Calculated properties

Calculations on Ga-site Cu (Cu_Ga) in zinc-blende gallium(III) phosphide (charge -1, spin 1/2, about C1 symmetry, nucleus: Ga with 4 P at 2.36 to 2.38 Å, 3.75 Å from the atom with the most spin, mean of 2 alike) with HSE06 yield a ∫(ρ↑ − ρ↓) dV over the atom's Voronoi cell of 0.017 electrons, a spin-up minus spin-down s occupation in the atom's PAW sphere of 0.002 electrons, a p-projected spin magnetization within the atom's PAW sphere of 0.013 electrons and an atomic d spin population ρd (PAW sphere) of 0.004 electrons.
Calculations on gaseous ZrCl2(NEt2) (name: dichloro(diethylamido)zirconium) with binary-encounter-Bethe (BEB) theory on G0W0 levels//ωB97X-D3(BJ) (remark: not checked against measurements) yield a peak total electron-impact ionisation cross-section of 25.9 Å² and an electron energy E_max at peak ionization cross section of 70 eV.
With r2SCAN ΔSCF on r2SCAN+rVV10 geometries, we obtain for a surface O atom (bonded to H, and to In of the adsorbate; accepting 2 H bonds from O, donating an H bond to O; 1.3 Å above the adsorbate-free surface's top heavy atom) beside reacted InMe3 (split into C2H7InO (with OH from the slab, with no bond to the surface) and CH3 (on Si)) on Si(111) with a full monolayer of OH in on-top sites (surface coverage 0.87 nm⁻²) (remark: its lab check passed, but had no case like this; an idealized termination; other products may be lower) an O 1s BE (vs. E_vac of the adsorbate-free surface, one-point calibration to experiment) of 535.62 eV.
With r2SCAN+rVV10 + SOC, we obtain for substitutional Ag on the Mo site in freestanding 2H-MoSe2 monolayer (remark: such values missed their lab check) a trap level Et − Ev (+1/0) of 0.04 eV, a trap depth Ec − Et (+1/0) of 1.43 eV, a (+1/0) charge transition level relative to the vacuum level of -5.44 eV, a trap level Et − Ev (0/-1) of 1.01 eV, a trap depth Ec − Et (0/-1) of 0.45 eV and a (0/-1) charge transition level relative to the vacuum level of -4.47 eV.
Calculations on AlSb (F-43m) with O on 3.12% of the Sb sites (5.4×10²⁰ cm⁻³) (periodic array of neutral dopants, at the undoped r2SCAN+rVV10 lattice, site symmetry 3m, no spin-orbit coupling) with TASK on r2SCAN geometries (remark: not checked against measurements) yield an energy shift upon doping of the lowest majority-spin level of the split conduction band minimum of -0.023 eV, a spectral weight carried by the lowest component of the split majority-spin conduction band edge of 76 %, a dopant-induced energy shift of the second-lowest level arising from conduction-band-edge splitting in the majority-spin channel of 0.269 eV and a spectral weight of level 2 (second-lowest in energy) of the split conduction band edge, majority spin of 10 %.
With transition-state theory on r2SCAN+rVV10, we obtain for a single Pd atom adsorbed at the B step edge (triangular microfacet) of Cu(111) (remark: this method missed its lab check on barriers) a hop frequency per pathway for crossing the descending step at 25 °C of 0.11 s⁻¹, a hop frequency per pathway for crossing the descending step at 100 °C of 45 s⁻¹, a hop frequency per pathway for crossing the descending step at 250 °C of 43000 s⁻¹ and a hop frequency per pathway for crossing the descending step at 400 °C of 1.9e+06 s⁻¹.
Calculations on a Be interstitial (Be_i) in rutile germanium oxide (at the energy minimum of the migration path) with PBEsol (remark: not checked against measurements) yield a relaxation volume at charge +2, Fermi level at the top of the valence band of 7.6 Å^3 and a defect relaxation volume in charge state +2 at EF = E_CBM of 24.0 Å^3.
Calculations on a N–Na defect pair (N_O–Na_Zn) in wurtzite zinc(II) oxide (space group P63mc) (charge -1, spin 1/2, about C3v symmetry, nucleus: Zn with 4 O at 1.97 to 2.00 Å, 2.89 Å from the atom with the most spin) with PBEsol on HSE06 geometries yield a zinc-67 nuclear quadrupole coupling constant (NQCC) of 5.56 MHz and a ∫(ρ↑ − ρ↓) dV over the atom's Voronoi cell of 0.005 electrons.
With PBEsol on rescaled r2SCAN geometries, we obtain for a H interstitial (H_i) in cobalt monosilicide (CoSi) (space group P213) (at 1 bar H2, assuming no compound formation) (remark: not checked against measurements) a common logarithm of the equilibrium H-to-host atom ratio in solid solution at 100 °C of -12.4, a common logarithm of the equilibrium H-to-host atom ratio in solid solution at 400 °C of -8.6 and a common logarithm of the equilibrium H-to-host atom ratio in solid solution at 800 °C of -6.8.
With r2SCAN ΔSCF on r2SCAN+rVV10 geometries, we obtain for an F atom (bonded to 3 La of the surface) of reacted XeF2 (split into Xe (with no bond to the surface) and 2 × F (on La)) on hydroxylated hexagonal La2O3(0001), with 10.0 OH per nm² (coverage 0.83 per nm²) (remark: not checked against measurements; one of several forms of this termination; the surface is metastable, as it has a lower form; other products may be lower) an initial-state contribution to the F 1s core-level shift relative to F bonded to Xe in gas-phase XeF2 of -2.74 eV.
Calculations on a Si dangling bond (backed by three O) with Sb in place of the Si near the interface of SiO2 on Si0.5Ge0.5(001) strained to Si (3.2 Å from interface 2 on the amorphous SiO2 side) with r²SCAN (remark: one site in one model; shallow levels aren't counted) yield a charge state stable throughout the band gap of Si0.5Ge0.5 of 0.00 e.
Calculations on Cl on O's site in amorphous Ga-Zn oxide (Ga:Zn = 2:1) (at an O site originally bonded to Ga at 1.82 Å, Ga at 1.84 Å, Zn at 1.95 Å) with HISS (remark: a learned potential made the glass; not checked against measurements; one site in one model) yield a Fermi level, counted upwards from the conduction band minimum, at which the ion takes two electrons and parts into a neutral O vacancy and a distant ion (charge +1) of -0.23 eV.
Calculations on bond scission in HCN* yielding CN* + H* on Si-terminated Mo3Si(110) after adsorption of an additional 17.7 Si atoms nm⁻² (simulation cell of 1.35 nm² in the surface plane) with harmonic transition-state theory on RPBE//rev-vdW-DF2 (remark: the surface itself rearranges; the layer rearranges into a lower form than its reference; the search may have missed a lower arrangement of the layer; the saddle is mainly another motion than the bond's breaking) yield a lg(k_rev/s⁻¹) at 300 °C, site-normalised, unit coverages of 9.9.
Calculations on Al-site Sn (Sn_Al) in alpha-aluminium oxide (total magnetization (μB): 1 for q = 0, 0 for q = -1) with HISS + one-dimensional multiphonon theory with HSE06 coupling (remark: one charge is never the lowest (negative U); such values missed their lab check badly, and real capture can be far faster) yield a direct multiphonon electron capture cross-section at 300 K, charge state 0 of 3.9e-16 cm².
With HSE06 on r2SCAN geometries, we obtain for Nb on Si's site at the Si core of the 90° Shockley partial in silicon carbide (SiC) (space group F-43m) (Burgers vector 1/6⟨112⟩, line along ⟨110⟩, glide plane (111), core structure: glide set, with the double-period reconstruction, one defect per 12.3 Å of line) (remark: the same calculation in r2SCAN missed its lab check in Si) a segregation energy to the dislocation for charge state +1, sign chosen so that positive means attraction of 0.91 eV.
With HISS, we obtain for C on O's site next to Sn on Hf's site in monoclinic HfO2 (space group P21/c) (on the O site with 4 Hf neighbours at a mean 2.20 Å, net spin 2 μB at charge 0 and 1 μB at charge -1, in a metastable form at charge 0) (remark: one charge is never the lowest (negative U); this method missed its lab check) a trap level Et − Ev (0/-1) of 3.30 eV and a trap depth Ec − Et (0/-1) of 3.28 eV.
Calculations on an O atom (bonded to 2 Ga and 1 Zn at 1.84 to 1.93 Å) in a-Ga-Zn-O (cation ratio Ga:Zn = 1:2) (non-defective cell, melt-quench realization 6) with LAK on r2SCAN geometries (remark: such values missed their lab check; a learned potential made the glass) yield a C_Q (e²qQ/h) of ¹⁷O of 5.38 MHz.
Calculations on the ligand transfer F* + BF2Cl → Cl* + BF3, which hands Cl to a top Si atom (originally bonded to 3 O and 1 F) on α-cristobalite SiO2(101) with 4.9 F per nm² (1.63 nm² cell) with rev-vdW-DF2//r2SCAN+rVV10 (remark: not checked against measurements) yield an E_ads before reaction (negative = bound) of -0.22 eV, an overall reaction energy, separated reactants to separated products of -0.11 eV, an energy of reaction from the isolated reactants to the adsorbed products, without desorption of -0.32 eV and a desorption energy of the gaseous reaction product of 0.20 eV.
With HSE06+rVV10 on r2SCAN+rVV10 geometries, we obtain for one Y atom on free-standing monolayer 1H-MoTe2 with one Mo vacancy (remark: not checked against measurements; leaving the opening costs more) a barrier to cross the sheet from its most stable binding site of 4.65 eV.
Calculations on the H-transfer step from adsorbed CH2CHCH to the Rh(100) surface, CH2CHCH* → CH2CCH* + H* with r2SCAN+rVV10//rev-vdW-DF2 (remark: not checked against measurements) yield a surface reaction energy ΔE, each adsorbate in its own cell of -0.38 eV.
Calculations on H substituting for one Mo atom at a depth of 4.6 Å in Mo(100) (vacancy formation included, H at the side of the vacancy) with rev-vdW-DF2 yield a H z-coordinate relative to the top atoms of the clean slab (positive towards vacuum) of -4.53 Å, a H displacement from the ideal lattice site of 1.24 Å, a shortest H–Mo distance of 1.91 Å, a q_Bader(H) of -0.36 e and a max. host atom displacement of 0.07 Å.
Calculations on the reaction Sr(CH3COO)2* → Sr vacancy + Sr(CH3COO)2(g) at a top Sr atom (originally bonded to 7 F) on (111) SrF2 (lateral cell area of 1.29 nm²) with HSE06-D3(BJ)//r2SCAN+rVV10 (remark: not checked against measurements) yield an energy change on desorption of the etch product of 5.76 eV.
With r2SCAN+rVV10, we obtain for Na-doped polar orthorhombic ZrO2 (Pca2₁) with Na on 6.25% of cation sites and charge-compensating vacancies on 4.69% of O sites (unstressed, disorder represented by a single Zr30Na2O61 quasirandom cell) a mean static dielectric constant at fixed strain of 25.1, a static k value along the long a-axis at fixed strain of 21.9, a b-axis static k value at fixed strain of 25.1 and a static dielectric constant along the polar c axis at fixed strain of 28.5.
Calculations on H_i near the amorphous-SiO2/β-Ga2O3(010) heterointerface (1.6 Å from interface 2 in a-SiO2, bonded to 1 O for q = +1 and to 1 Ga for q = -1) with HSE06 (remark: one site in one model; one charge is only metastable; the H stays a proton, with its electrons on the stack's own atoms; this method missed its lab check; includes rebonding) yield a vertical level above valence band of β-Ga2O3 (charge 0 to +1) of 2.47 eV, an E_relax after vertical transition (0 → +1) of 1.93 eV and a ΔQ (+1/0) of 6.0 amu^½ Å.
Calculations on an individual silicon adatom on the surface of monolayer 1T-SnS2 with HSE06//r2SCAN+rVV10 (remark: the same calculation in r2SCAN+rVV10 missed its lab check on barriers; may depend on the cell and k-mesh) yield a lowest-barrier direction's hop activation energy of 0.345 eV.
With HSE06-D3(BJ)//r2SCAN+rVV10, we obtain for the etch step (*N)2(*NH)SiF + HF(g) + H2O(g) → (*N)(*NH)SiF2 + *NH + H2O(g) (HF breaking the Si-N back bond (to *N), with H2O as the proton's relay) on amorphous Si3N4 terminated with 4.3 F atoms and 4.3 NH groups per nm² (at the Si atom initially bonded to one F (1.59 Å) and three N (1.69, 1.80, 1.84 Å), 1.80 Å bond cleaved, 1.16 nm² surface cell) (remark: not checked against measurements; a better way to the gas may need less; a ligand bridges two atoms, which the equation doesn't show; its edge-sharing tetrahedra may be unusually reactive; one patch of a glass that a learned potential made; one site of one small amorphous model; the surface is metastable, as it has a lower form) an energy required to desorb the volatile reaction product of 0.48 eV.
Calculations on gaseous BCl3(OH2) (name: aquatrichloroboron) with binary-encounter-Bethe (BEB) theory on G0W0 levels//ωB97X-D3(BJ) (remark: not checked against measurements) yield an electron energy E_max at peak ionization cross section of 71 eV.
Calculations on a Si dangling bond (backed by three Si) with added Br near the interface of HfO2 on Si(001) (0.6 Å into the Si from interface 1, the upper (001) face of Si against HfO2) with HISS (remark: one site in one model; the site was built around H, so may be tight; a lower structure may be missing; not checked against measurements) yield an energy of passivation with Br2 molecules as the source or sink of atoms (EF midway between the Si VBM and CBM, negative if exothermic) of -1.17 eV and an energy change on passivation by HBr, giving off 1/2 H2, with the Fermi level at the centre of the silicon band gap (negative if energy is released) of -0.60 eV.
With RPBE, we obtain for an isolated Si adatom on Zn(0001) (remark: the same calculation in r2SCAN+rVV10 missed its lab check on barriers) a lowest-barrier direction's hop activation energy of 0.119 eV.
With rev-vdW-DF2, we obtain for SiHCl3 adsorbed on Ni-terminated δ-Ni2Si(100) (axes b < a < c) precovered with 5.7 CO per nm² (1.05 nm² cell) (remark: the layer rearranges into a higher form than its reference, and a lower one may exist; it may split as it lands) an adsorbate net charge from Bader charge analysis of -0.13 e, a Δφ on adsorption of 0.25 eV and a wavenumber of the stiffest harmonic adsorbate mode of 1829 1/cm.
Calculations on an O atom (bonded to 3 Ga; 2.63 Å from the defect) at interstitial H (charge -1; as H on metal; nearest metals Ga at 1.5 Å, Ga at 2.5 Å, Ga at 2.8 Å, Ga at 3.0 Å and Ga at 3.2 Å) in amorphous Ga2O3 with HSE06 on r2SCAN geometries (remark: such values missed their lab check; a learned potential made the glass; usually not the lowest form at this charge; includes a lasting rearrangement of the glass) yield a C_Q (e²qQ/h) of ¹⁷O of 3.58 MHz.
With harmonic transition-state theory on r2SCAN+rVV10//rev-vdW-DF2, we obtain for the reaction NiCp2* → Ni(cyclo[CCHCHCHCH])(Cp)* + H* on Ni/Si-terminated NiSi(111) precovered with 7.8 Ni per nm² (1.54 nm² cell) (remark: the same calculation in rev-vdW-DF2 missed its lab check on clean surfaces' barriers; an adsorbate's ring lies on the surface, and has nearly left its metal; the barrier may be far too high, as the path may not begin at the reactant's lowest pose; may be too fast, as any rise to the separated fragments isn't counted) a log10 kf(200 °C) in s⁻¹ of 0.1, a log10 kf(300 °C) in s⁻¹ of 2.5 and a log10 kf(400 °C) in s⁻¹ of 4.2.